Computed values

LDA on r²SCAN+rVV10 geometries gives a free-standing (011) film of 8 cation layers cut from polar orthorhombic (Pmn21) HfO2 (indexed on a 3.4 × 5.1 × 3.8 Å cell, bare, faces named by its polarization as cut) (remark: not checked against measurements; the film left that phase as it relaxed, and what it became depends on the search; the phase may yet survive in DFT; a lower form may have been missed) an excess energy per surface area (mean of both faces, relative to the crystal) of 0.964 J/m², an energy relative to the bulk monoclinic (P21/c) phase of 264.4 meV per cation and a vacuum level at the polarization's positive face minus that at its negative face of 0.00 eV.
r²SCAN on r²SCAN+rVV10 geometries gives a freestanding (111)-oriented ZrO2 thin film 5 cation layers thick, cut from the ferroelectric orthorhombic Pca2_1 phase (bulk P along [001], 2 surface oxygen per face per 46 Å² cell replaced, each by 2 fluorine atoms) (remark: not checked against measurements; includes the effect of the field from its faces' net charge; it may have no barrier to the lower form; only metastable) an excess energy per surface area (mean of both faces, relative to the crystal and free HF and H2O at 0 K) of -0.155 J/m², an energy relative to the bulk monoclinic (P21/c) phase and free HF and H2O at 0 K of 5.8 meV per cation and an energy change from the bare film (per O replaced by 2 F, taking up HF and giving off H2O, negative if favorable) of -2.146 eV.